Calculated properties

ZrNi4Zn (#216), structure optimized with r2SCAN; r2SCAN with spin–orbit coupling; mean Fermi velocity vF: 2.87 ×10⁵ m/s
Chevrel-phase YMo6Se8, structure optimized with r2SCAN; HSE06 hybrid DFT; mean Fermi velocity vF: 1.68 ×10⁵ m/s
famatinite-type Cu3AsSe4, structure optimized with r2SCAN; r2SCAN meta-GGA; mean Fermi velocity vF: 3.68 ×10⁵ m/s
BaMg2Si2 (#139), structure optimized with r2SCAN; LAK; mean Fermi velocity vF: 4.90 ×10⁵ m/s
NaSnS2 (#166), structure optimized with r2SCAN; LAK (remark: the lattice has imaginary phonons at 295 K in one or more functionals); mean Fermi velocity vF: 3.80 ×10⁵ m/s
pyrite-type RhSe2 (Pa-3), r2SCAN structure; r2SCAN meta-GGA; mean Fermi velocity vF: 4.16 ×10⁵ m/s
cubic NiAs2, structure optimized with r2SCAN; LAK; mean Fermi velocity vF: 3.71 ×10⁵ m/s
LaCoAl4 (Pmma), r2SCAN structure, axes b < c < a; GGA-PBEsol; mean Fermi velocity vF: 3.45 ×10⁵ m/s
B20 PdAl, structure optimized with r2SCAN; r2SCAN with spin–orbit coupling; mean Fermi velocity vF: 6.58 ×10⁵ m/s
rock-salt ZrC (#225), structure optimized with r2SCAN; LAK; mean Fermi velocity vF: 7.09 ×10⁵ m/s
HfOsSi (Ima2), r2SCAN structure, axes c < a < b; HSE06 hybrid DFT; mean Fermi velocity vF: 4.60 ×10⁵ m/s
BaPdSi (P213), r2SCAN structure; LAK; mean Fermi velocity vF: 4.76 ×10⁵ m/s
ZrNi2Si2 (#139), structure optimized with r2SCAN; r2SCAN with spin–orbit coupling; mean Fermi velocity vF: 5.60 ×10⁵ m/s
CaRh2Si2 (#139), structure optimized with r2SCAN; LAK; mean Fermi velocity vF: 7.26 ×10⁵ m/s
Nb7As4 (C2/m), r2SCAN structure, axes b < c < a; r2SCAN with spin–orbit coupling; mean Fermi velocity vF: 3.00 ×10⁵ m/s
BaOs2P2 (I4/mmm), r2SCAN structure; GGA-PBEsol; mean Fermi velocity vF: 4.91 ×10⁵ m/s